Simulation summary

crystal & space group & method & result \\
\hline
Lu$_{4}$SiAsSe$_{2}$ & No. 10 & r2SCAN meta-GGA & E$_{form}$ -1.62 eV atom⁻¹ \\
Al$_6$Ga$_2$GeSc$_3$ & C2/m & r2SCAN meta-GGA & average volume per atom 16.9 Å3/atom \\